Computed values

When Ba2CrSbO6 in R3m is calculated with r2SCAN meta-GGA, the maximum local magnetic moment is 2.32 Bohr magnetons, the magnetisation μ0M is 0.00 T and the ferromagnetic stabilization energy relative to the lowest competing magnetic order is -117 meV per magnetic atom.
We ran r2SCAN+U on MnSO3F2 in Cc and found that its maximum local magnetic moment is 4.11 Bohr magnetons, its magnetisation μ0M is 0.00 T and its ferromagnetic stabilization energy relative to the lowest competing magnetic order is -12 meV per magnetic atom.